Calculated properties

Formula; Case; Method; Remark; Energy of the heaped or upright form relative to the flat-lying form [eV]
a 5-atom Re cluster on bare MgO(100); unreacted with the surface; rev-vdW-DF2; "the same calculation in r2SCAN+rVV10 missed its lab check; the flat form isn't level"; -0.87
Nb_2 on clean α-Al2O3(0001); unreacted on the surface; r²SCAN+rVV10; this method missed its lab check; 0.69
monolayer WS2 with an adsorbed Nb_6 cluster; unreacted on the surface; DFT-PBEsol; the same calculation in r2SCAN+rVV10 missed its lab check; -2.88
m-ZrO2(-111)-supported Co_6 cluster (bare support); unreacted on the surface; DFT-PBEsol; "the same calculation in r2SCAN+rVV10 missed its lab check; the flat form isn't level"; -0.52
supported Ag cluster (4 atoms) on clean TiO2(110) in the rutile structure; unreacted on the surface; r²SCAN+rVV10; "this method missed its lab check; depends on the slab's thickness"; 0.13
a 3-atom Mg cluster on β-Si3N4(10-10) with 4.5 NH2 and 4.5 NH per nm²; unreacted with the surface; rev-vdW-DF2; "the same calculation in r2SCAN+rVV10 missed its lab check; the flat form isn't level"; 0.17
Au6 cluster adsorbed on clean RuO2(110); unreacted on the surface; r²SCAN+rVV10; "this method missed its lab check; the slab's magnetism may be an artefact"; 0.01
monolayer MoTe2 with an adsorbed Re_5 cluster; unreacted on the surface; DFT-PBEsol; "the same calculation in r2SCAN+rVV10 missed its lab check; rests on an intact structure that is metastable against reacting with the surface; the flat form isn't level"; -2.02
Mg_4 cluster on a 1T-PtSe2 monolayer; unreacted on the surface; r²SCAN+rVV10; "this method missed its lab check; rests on an intact structure that is metastable against reacting with the surface; the flat form isn't level"; 0.18
a 4-atom Al cluster on bare RuAl(110); unreacted with the surface; r²SCAN+rVV10; "this method missed its lab check; a larger cell may hold a lower, longer shape; the slab's magnetism may be an artefact"; 1.34
cluster of 6 indium atoms on a silanized, (101)-oriented α-cristobalite SiO2 substrate with 2.4 trimethylsilyloxy and 2.4 OH groups per square nanometre; unreacted on the surface; HSE06+D3(BJ)//r²SCAN+rVV10; "the same calculation in r2SCAN+rVV10 missed its lab check; may include a change of the surface itself"; -0.65
Mn3 cluster adsorbed on clean ZrN(100); unreacted on the surface; r²SCAN+rVV10; "this method missed its lab check; its magnetic state differs between methods"; 0.38
manganese cluster containing 5 atoms, supported on rhodium(111); unreacted on the surface; DFT-PBEsol; the same calculation in r2SCAN+rVV10 missed its lab check; 1.44
6-atom Sn cluster on a single sheet of h-BN; unreacted on the surface; DFT-PBEsol; the same calculation in r2SCAN+rVV10 missed its lab check; -1.61
a 2-atom Sb cluster on Ru(0001), with a quarter layer of O in hcp hollows (2×2); unreacted with the surface; RPBE; "the same calculation in r2SCAN+rVV10 missed its lab check; rests on an intact structure that is metastable against reacting with the surface"; 2.43
cluster of 6 Mg atoms on the 2×1-reconstructed Si(100) surface with one H adsorbed on each dimer atom; unreacted on the surface; r²SCAN+rVV10; "this method missed its lab check; a lower flat form between the capping groups may have been missed; a larger cell may hold a lower, longer shape; rests on an intact structure that is metastable against reacting with the surface"; -0.66
manganese cluster containing 5 atoms, supported on molybdenum(110); unreacted on the surface; r²SCAN+rVV10; this method missed its lab check; 1.38
monolayer MoSe2 with an adsorbed Mg_2 cluster; unreacted on the surface; HSE06+D3(BJ)//r²SCAN+rVV10; the same calculation in r2SCAN+rVV10 missed its lab check; 0.35
Pd_4 cluster on a 1T-HfS2 monolayer; unreacted on the surface; DFT-PBEsol; the same calculation in r2SCAN+rVV10 missed its lab check; 1.64
4-atom Co cluster on clean h-La2O3(0001); unreacted on the surface; r²SCAN+rVV10; this method missed its lab check; -0.18
m-HfO2(-111)-supported Re_2 cluster (bare support); unreacted on the surface; rev-vdW-DF2; "the same calculation in r2SCAN+rVV10 missed its lab check; rests on an intact structure that is metastable against reacting with the surface; the heaped form may be barely stable, or a saddle"; 0.80